compound; case; functional; remark; minimum bond length at the H atom (H–W bond) [Å]; hydrogen Bader charge [e]
interstitial H in a stack of orthorhombic Hf0.5Zr0.5O2 between W(001) electrodes with 6.0 more O per nm²; in the electrode's outer plane at interface 1, 7.5×10¹³ per cm²; r2SCAN meta-GGA; one site in one model; 1.86; -0.47